fcc copper, interstitial F (F<sub>i</sub>) diffusion, path: the lowest for long-range travel
functional: r²SCAN
remark: the same calculation in PBEsol missed its lab check
lowest principal value of the elastic dipole difference, saddle point minus orientation-averaged ground state (positive = expansive): -4.4 eV
intermediate principal value of the saddle-point elastic dipole tensor relative to the orientation-averaged ground state (positive = expansive): 2.2 eV
max. principal value of the migration dipole tensor, transition state minus orientational average of the ground state (> 0 for expansion): 2.2 eV

alpha-gallium mononitride, interstitial Pd (Pd<sub>i</sub>) diffusion, path: the lowest for long-range travel within one plane, charge +2
functional: PBEsol
remark: a change of spin could lower the barrier; a rival form or path lies close; the supercell may bias an open shell's anisotropy; not checked against measurements
lowest principal value of the elastic dipole difference, saddle point minus orientation-averaged ground state (positive = expansive): 0.4 eV
intermediate principal value of the saddle-point elastic dipole tensor relative to the orientation-averaged ground state (positive = expansive): 3.2 eV
max. principal value of the migration dipole tensor, transition state minus orientational average of the ground state (> 0 for expansion): 7.4 eV

rutile germanium(IV) oxide, interstitial As (As<sub>i</sub>) diffusion, path: the lowest for long-range travel along one line, charge +3
functional: PBEsol
remark: a rival form or path lies close; not checked against measurements
lowest principal value of the elastic dipole difference, saddle point minus orientation-averaged ground state (positive = expansive): -17.3 eV
intermediate principal value of the saddle-point elastic dipole tensor relative to the orientation-averaged ground state (positive = expansive): -1.6 eV
max. principal value of the migration dipole tensor, transition state minus orientational average of the ground state (> 0 for expansion): 12.2 eV

zinc-blende SiGe [F-43m], interstitial Hf (Hf<sub>i</sub>) diffusion, an ordered alloy, path: the lowest for long-range travel, charge 0
functional: r²SCAN
remark: a change of spin could lower the barrier; not checked against measurements
lowest principal value of the elastic dipole difference, saddle point minus orientation-averaged ground state (positive = expansive): -0.3 eV
intermediate principal value of the saddle-point elastic dipole tensor relative to the orientation-averaged ground state (positive = expansive): 4.4 eV
max. principal value of the migration dipole tensor, transition state minus orientational average of the ground state (> 0 for expansion): 16.4 eV

m-zirconium(IV) oxide, interstitial Hf (Hf<sub>i</sub>) diffusion, path: the lowest for long-range travel along one line, charge +4
functional: HSE06
remark: a rival form or path lies close; not checked against measurements
lowest principal value of the elastic dipole difference, saddle point minus orientation-averaged ground state (positive = expansive): -6.5 eV
intermediate principal value of the saddle-point elastic dipole tensor relative to the orientation-averaged ground state (positive = expansive): 6.3 eV
max. principal value of the migration dipole tensor, transition state minus orientational average of the ground state (> 0 for expansion): 14.4 eV

β-trisilicon tetranitride, interstitial Hf (Hf<sub>i</sub>) diffusion, path: the lowest for long-range travel along one line, charge +2
functional: r²SCAN
remark: the supercell may bias an open shell's anisotropy; not checked against measurements
lowest principal value of the elastic dipole difference, saddle point minus orientation-averaged ground state (positive = expansive): -6.5 eV
intermediate principal value of the saddle-point elastic dipole tensor relative to the orientation-averaged ground state (positive = expansive): -2.4 eV
max. principal value of the migration dipole tensor, transition state minus orientational average of the ground state (> 0 for expansion): 6.2 eV

hcp cobalt metal, Sn–vacancy pair moving on the Co sublattice, path: the lowest for long-range travel
functional: PBEsol
remark: a rival form or path lies close; the same calculation in RPBE missed its lab check
lowest principal value of the elastic dipole difference, saddle point minus orientation-averaged ground state (positive = expansive): -1.3 eV
intermediate principal value of the saddle-point elastic dipole tensor relative to the orientation-averaged ground state (positive = expansive): 1.2 eV
max. principal value of the migration dipole tensor, transition state minus orientational average of the ground state (> 0 for expansion): 8.3 eV

rock-salt TiN [Fm-3m], Au migration by the vacancy mechanism, path: the lowest for long-range travel, on Ti's site, paired with a vacancy of Ti
functional: r²SCAN
remark: not checked against measurements
lowest principal value of the elastic dipole difference, saddle point minus orientation-averaged ground state (positive = expansive): -1.5 eV
intermediate principal value of the saddle-point elastic dipole tensor relative to the orientation-averaged ground state (positive = expansive): 8.1 eV
max. principal value of the migration dipole tensor, transition state minus orientational average of the ground state (> 0 for expansion): 22.2 eV

wurtzite zinc monoxide [P6<sub>3</sub>mc], interstitial Mg (Mg<sub>i</sub>) diffusion, path: the lowest for long-range travel within one plane, charge +2
functional: HSE06
remark: a rival form or path lies close; not checked against measurements
lowest principal value of the elastic dipole difference, saddle point minus orientation-averaged ground state (positive = expansive): 0.3 eV
intermediate principal value of the saddle-point elastic dipole tensor relative to the orientation-averaged ground state (positive = expansive): 1.9 eV
max. principal value of the migration dipole tensor, transition state minus orientational average of the ground state (> 0 for expansion): 3.2 eV

monoclinic HfO2 [P21/c], Sn migration by the interstitial mechanism, path: the lowest for long-range travel within one plane, charge +4
functional: HSE06
remark: a rival form or path lies close; not checked against measurements
lowest principal value of the elastic dipole difference, saddle point minus orientation-averaged ground state (positive = expansive): 1.4 eV
intermediate principal value of the saddle-point elastic dipole tensor relative to the orientation-averaged ground state (positive = expansive): 11.2 eV
max. principal value of the migration dipole tensor, transition state minus orientational average of the ground state (> 0 for expansion): 20.1 eV

MgO [Fm-3m], F migration by the interstitial mechanism, path: the lowest for long-range travel, charge -1
functional: PBEsol
remark: not checked against measurements
lowest principal value of the elastic dipole difference, saddle point minus orientation-averaged ground state (positive = expansive): -13.0 eV
intermediate principal value of the saddle-point elastic dipole tensor relative to the orientation-averaged ground state (positive = expansive): 5.2 eV
max. principal value of the migration dipole tensor, transition state minus orientational average of the ground state (> 0 for expansion): 14.2 eV

fluorite-type cobalt disilicide [Fm-3m], Zr–vacancy pair moving on the Co sublattice, path: the lowest for long-range travel
functional: RPBE
remark: a rival form or path lies close; not checked against measurements
lowest principal value of the elastic dipole difference, saddle point minus orientation-averaged ground state (positive = expansive): -3.7 eV
intermediate principal value of the saddle-point elastic dipole tensor relative to the orientation-averaged ground state (positive = expansive): 4.1 eV
max. principal value of the migration dipole tensor, transition state minus orientational average of the ground state (> 0 for expansion): 6.9 eV

4H-carborundum, interstitial Ca (Ca<sub>i</sub>) diffusion, path: the lowest for long-range travel within one plane, charge +2
functional: PBEsol
remark: a rival form or path lies close; not checked against measurements
lowest principal value of the elastic dipole difference, saddle point minus orientation-averaged ground state (positive = expansive): -1.5 eV
intermediate principal value of the saddle-point elastic dipole tensor relative to the orientation-averaged ground state (positive = expansive): 0.6 eV
max. principal value of the migration dipole tensor, transition state minus orientational average of the ground state (> 0 for expansion): 20.8 eV

fcc iridium [Fm-3m], interstitial F (F<sub>i</sub>) diffusion, path: the lowest for long-range travel
functional: PBEsol
remark: this method missed its lab check
lowest principal value of the elastic dipole difference, saddle point minus orientation-averaged ground state (positive = expansive): -3.0 eV
intermediate principal value of the saddle-point elastic dipole tensor relative to the orientation-averaged ground state (positive = expansive): -0.4 eV
max. principal value of the migration dipole tensor, transition state minus orientational average of the ground state (> 0 for expansion): 3.0 eV

alpha-quartz SiO2 [P3221], Zn migration by the interstitial mechanism, path: the lowest for long-range travel along one line, charge +2
functional: HSE06
remark: not checked against measurements
lowest principal value of the elastic dipole difference, saddle point minus orientation-averaged ground state (positive = expansive): -2.6 eV
intermediate principal value of the saddle-point elastic dipole tensor relative to the orientation-averaged ground state (positive = expansive): -1.8 eV
max. principal value of the migration dipole tensor, transition state minus orientational average of the ground state (> 0 for expansion): 1.9 eV

α-elemental tantalum, interstitial B (B<sub>i</sub>) diffusion, path: the lowest for long-range travel
functional: RPBE
remark: the same calculation in PBEsol missed its lab check
lowest principal value of the elastic dipole difference, saddle point minus orientation-averaged ground state (positive = expansive): -7.4 eV
intermediate principal value of the saddle-point elastic dipole tensor relative to the orientation-averaged ground state (positive = expansive): 3.9 eV
max. principal value of the migration dipole tensor, transition state minus orientational average of the ground state (> 0 for expansion): 3.9 eV

monoclinic gallium sesquioxide, interstitial Pd (Pd<sub>i</sub>) diffusion, path: the lowest for long-range travel along one line, charge +2
functional: HSE06
remark: a rival form or path lies close; not checked against measurements
lowest principal value of the elastic dipole difference, saddle point minus orientation-averaged ground state (positive = expansive): -6.0 eV
intermediate principal value of the saddle-point elastic dipole tensor relative to the orientation-averaged ground state (positive = expansive): 1.8 eV
max. principal value of the migration dipole tensor, transition state minus orientational average of the ground state (> 0 for expansion): 10.7 eV

monoclinic indium gallium zinc oxide [P2/m], interstitial S (S<sub>i</sub>) diffusion, with its cations ordered, path: the lowest for long-range travel along one line, charge +2
functional: r²SCAN
remark: a rival form or path lies close; not checked against measurements
lowest principal value of the elastic dipole difference, saddle point minus orientation-averaged ground state (positive = expansive): -3.5 eV
intermediate principal value of the saddle-point elastic dipole tensor relative to the orientation-averaged ground state (positive = expansive): 1.2 eV
max. principal value of the migration dipole tensor, transition state minus orientational average of the ground state (> 0 for expansion): 8.2 eV

alpha-Al2O3 [R-3c], Ga migration by the vacancy mechanism, path: the lowest for long-range travel, on Al's site, paired with a vacancy of Al, charge -3
functional: HSE06
remark: a rival form or path lies close; not checked against measurements
lowest principal value of the elastic dipole difference, saddle point minus orientation-averaged ground state (positive = expansive): -1.1 eV
intermediate principal value of the saddle-point elastic dipole tensor relative to the orientation-averaged ground state (positive = expansive): 6.5 eV
max. principal value of the migration dipole tensor, transition state minus orientational average of the ground state (> 0 for expansion): 19.6 eV

diamond cubic elemental silicon, interstitial Ag (Ag<sub>i</sub>) diffusion, path: the lowest for long-range travel, charge +1
functional: HSE06
remark: the same calculation in r2SCAN missed its lab check
lowest principal value of the elastic dipole difference, saddle point minus orientation-averaged ground state (positive = expansive): -1.5 eV
intermediate principal value of the saddle-point elastic dipole tensor relative to the orientation-averaged ground state (positive = expansive): 3.9 eV
max. principal value of the migration dipole tensor, transition state minus orientational average of the ground state (> 0 for expansion): 3.9 eV

rhombohedral lanthanum aluminium oxide [R-3c], interstitial Na (Na<sub>i</sub>) diffusion, path: the lowest for long-range travel, charge +1
functional: r²SCAN
remark: rough, as the host's stress is far from linear; not checked against measurements
lowest principal value of the elastic dipole difference, saddle point minus orientation-averaged ground state (positive = expansive): -10.2 eV
intermediate principal value of the saddle-point elastic dipole tensor relative to the orientation-averaged ground state (positive = expansive): -6.2 eV
max. principal value of the migration dipole tensor, transition state minus orientational average of the ground state (> 0 for expansion): 24.5 eV

orthorhombic disilicon dinitride oxide [Cmc2<sub>1</sub>], interstitial Ti (Ti<sub>i</sub>) diffusion, path: the lowest for long-range travel along one line, charge +2
functional: HSE06
remark: a rival form or path lies close; the supercell may bias an open shell's anisotropy; not checked against measurements
lowest principal value of the elastic dipole difference, saddle point minus orientation-averaged ground state (positive = expansive): 2.0 eV
intermediate principal value of the saddle-point elastic dipole tensor relative to the orientation-averaged ground state (positive = expansive): 2.8 eV
max. principal value of the migration dipole tensor, transition state minus orientational average of the ground state (> 0 for expansion): 11.0 eV

3C-metallic silver, Zr–vacancy pair moving on the Ag sublattice, path: the lowest for long-range travel
functional: r²SCAN
remark: a rival form or path lies close; the same calculation in PBEsol missed its lab check
lowest principal value of the elastic dipole difference, saddle point minus orientation-averaged ground state (positive = expansive): -3.6 eV
intermediate principal value of the saddle-point elastic dipole tensor relative to the orientation-averaged ground state (positive = expansive): 0.4 eV
max. principal value of the migration dipole tensor, transition state minus orientational average of the ground state (> 0 for expansion): 4.2 eV

cuprite red copper oxide, interstitial Li (Li<sub>i</sub>) diffusion, path: the lowest for long-range travel, charge +1
functional: PBEsol
remark: not checked against measurements
lowest principal value of the elastic dipole difference, saddle point minus orientation-averaged ground state (positive = expansive): 1.4 eV
intermediate principal value of the saddle-point elastic dipole tensor relative to the orientation-averaged ground state (positive = expansive): 2.7 eV
max. principal value of the migration dipole tensor, transition state minus orientational average of the ground state (> 0 for expansion): 4.9 eV